{"formula": "a free-standing (111) film of 5 cation layers cut from cubic (Fm-3m) HfO2", "case": "at +1.5% biaxial strain, bare, held to its symmetry", "xc": "one-shot HSE06 on r2SCAN+rVV10 orbitals and geometries", "remark": "not checked against measurements", "E_bulk(parent crystal, same strain) − E_bulk(monoclinic P21/c, unstrained) [meV per cation]": 252.5}
{"formula": "free-standing (011) slab of polar orthorhombic (Pca21) ZrO2 with 8 cation layers", "case": "polar axis ∥ c, biaxial strain ε = +3%, 1 × (OH⁻ on the +P face, H⁺ on the −P face) added per 40 Å² surface cell", "xc": "one-shot HSE06 on r2SCAN+rVV10 orbitals and geometries", "remark": "not checked against measurements", "E_bulk(parent crystal, same strain) − E_bulk(monoclinic P21/c, unstrained) [meV per cation]": 125.2}
{"formula": "free-standing (011) slab of polar orthorhombic (Pca21) Hf0.5Zr0.5O2 with 8 cation layers", "case": "polar axis c, Hf and Zr in alternate planes, at +1.5% biaxial strain, bare, faces named by its polarization as cut", "xc": "r2SCAN+rVV10", "remark": "not checked against measurements", "E_bulk(parent crystal, same strain) − E_bulk(monoclinic P21/c, unstrained) [meV per cation]": 55.8}